Simulation summary

- tantalum diffusion along the (20-21)[1-210] symmetric tilt grain boundary in hexagonal close-packed ruthenium: PBEsol (remark: the same calculation in r2SCAN missed its lab check) E_seg relative to the most stable bulk Ru site (negative = bound) -0.57 eV